DFT results

[r2SCAN meta-GGA] Fe13Ge2 (C2/m), (31-3) surface: work function φ = 4.69 eV
[r2SCAN meta-GGA] CoNiSi (Pnma), (100) slab: surface energy σ = 2.12 J/m2
[HSE06 hybrid DFT] ordered InAs0.5P0.5 (P-4m2): calculated E_g = 0.82 eV
[r²SCAN+rVV10] SF6 (C2/m), (310) slab: surface energy σ = 0.10 J/m2
[r2SCAN meta-GGA] Na4Mn2O5 (Fddd), (010) slab: surface energy σ = 0.60 J/m2
[HSE06 hybrid DFT] ScInSe2 (R-3m): calculated E_g = 0.48 eV
[r²SCAN+DMFT at 600 K with U = 9 eV, paramagnetic] MgVO3 (Cmcm), u: 9.0, double counting: following, kelvin: 600: DMFT spectral gap in the paramagnetic state = 1.8 eV, DMFT long-time local moment along one axis in the paramagnetic state, maximum over sites = 1.01 μ_B, largest equal-time local moment ⟨m_z²⟩^(1/2) from dynamical mean-field theory (DMFT) = 1.55 μ_B
[r2SCAN meta-GGA] Ti4MoC5 (I4/m): net spin moment = 0.00 μB per atom
[r2SCAN meta-GGA] HfTi5N5 (Cm), (10-1) slab: surface energy σ = 1.70 J/m2
[r2SCAN meta-GGA] LaRh3PtB (P6/mmm), (10-11) slab: work function φ = 3.75 eV
[the RPA on formation and cohesion (on r²SCAN's orbitals)] Sr7Hf(BO3)6 (R-3): cohesive energy E_coh from ACFDT-RPA = 6.13 eV atom⁻¹, RPA-calculated E_form = -3.17 eV atom⁻¹
[r²SCAN+DMFT at 600 K with a fixed double counting] Fe2Co13 (P-1): smaller of the magnetic-ion shares of the valence and conduction band edge states in DMFT, taken as 0 when no gap exists or a wide band sets it = 0.00 %, site-averaged persistent magnetic moment μ_Fe in DMFT = 1.56 μ_B
[r2SCAN meta-GGA] Ra3CaN2F2 (Cm): net spin moment = 0.00 μB per atom
[diffusion Monte Carlo on cohesion (with LDA's fixed nodes)] ordered Sr1.25Ca0.75Si (Pm): E_coh (DMC) = 3.18 eV atom⁻¹
[r2SCAN meta-GGA] Li2Ti3O7 (P21/m): calculated E_g = 3.55 eV
[r²SCAN+DMFT at 600 K with a fixed double counting] half-Heusler MgNiSb (F-43m): smaller of the magnetic-ion shares of the valence and conduction band edge states in DMFT, taken as 0 when no gap exists or a wide band sets it = 0.00 %